Calculated properties

With r²SCAN+rVV10, we obtain for Cd₃Ga₂Pt₃ [#25] (uniaxially strained by +0.8% along [001]) a calculated band gap of 0.0 eV. With DFT-PBEsol, we obtain for AlO₆Sr₂V [#225] a calculated band gap of 1.2 eV.